Compound & Symmetry & System & Method & Remark & Result \\
\hline
cubic ScCo & Pm$\bar{3}$m & W atom occupying a Sc lattice site, 1 in 16 & PBEsol+SOC & doubtful: the moment doesn't fit the electron count, so bands are partly filled on this k-mesh & calculated gap between filled and empty levels 0.000 eV \\
PtTe$_{5}$ & - & slab cut parallel to the (100) plane, about 10 Å thick & HSE12s+SOC & - & calculated band gap 0.00 eV \\